Simulation summary

At the LDA level, PbCdTe2 (P-6m2) (at 4.5 GPa) shows a calculated band gap of 0.00 eV. According to r2SCAN, monoclinic Cu3Ni2 (No. 12) (remark: doubtful: the average over energy may be far from the value at the Fermi level itself, and can even change the other way) has a density of electronic states g(E) within roughly 0.2 eV on either side of the Fermi level of 0.753 states/eV per atom. According to PBEsol, orthorhombic Fe2Ni3Pd2Pt (No. 25) has a volume per atom of 12.4 Å³ per atom. According to LDA, ZrV2IrSi4 (Pm) has a calculated band gap of 0.00 eV. According to r2SCAN, Na9Pb4 (Cmcm) has a ΔH_f of -0.24 eV atom⁻¹. In the lab, Na9Pb4 (P63/mmc) shows a formation enthalpy of -272 kJ/mol (298 K). At the vdW-DF level, tetragonal Mo3N4Ta3 (No. 99) (remark: doubtful: it includes the strain energy of another functional's geometry) shows a ΔH_f of -0.82 eV atom⁻¹. At the PBE level, Mg2SSe (P-4m2) shows a lowest ω_opt(Γ) (< 0 if imaginary) of 104.4 cm^-1. According to PET-OMAD-S (machine-learned potential), orthorhombic ordered In0.875Al0.125As (No. 25) ((001) biaxial strain, ε = +1.5%) has an E_strained − E_unstrained of 2.763 meV atom⁻¹ and an average in-plane stress (σ_xx + σ_yy)/2 (tensile > 0) of 1.051 GPa. According to r²SCAN+D3(BJ), monoclinic ordered MoS1.5Se0.5 (No. 11) (biaxially strained by +2.4% in the (001) plane, cell otherwise fixed) has a mean nearest-neighbour distance of 2.437 Å, a shortest Se–neighbor distance in the first coordination shell of 2.537 Å and a longest Se–neighbour distance in the first coordination sphere of 2.541 Å. At the MACE-MPA-0 (machine-learned potential) level, trigonal Al2NP (No. 156) shows a Hill shear modulus of 54.37 GPa, an E_Hill of 141.4 GPa, an elastic stiffness constant C11 of 175.1 GPa, an elastic stiffness constant C12 of 84.07 GPa, an elastic stiffness constant C13 of 74.48 GPa and an elastic stiffness constant C33 of 255.9 GPa. At the PBEsol level, monoclinic Al3CuHf2 (No. 8) (biaxially strained by -3% in the (001) plane, cell otherwise fixed) (remark: doubtful) shows an E_strained − E_unstrained of 31.92 meV atom⁻¹. According to RPBE, SnSi2Ge3 (Cm) has a density of electronic states g(E) within roughly 0.4 eV on either side of the Fermi level of 0.076 states/eV per atom and a configurational energy relative to the ordered Cm structure containing 44% unlike pairs of 3.467 meV atom⁻¹.